Calculated properties

1. tetragonal MgCd4S5 in I-4m2, No. 119, neutral S vacancy (site 2 of 3), 30-atom cell, chemical potentials of the pure elements: optB88-vdW (remark: doubtful: it includes the strain energy of another functional's geometry) formation energy 2.29 eV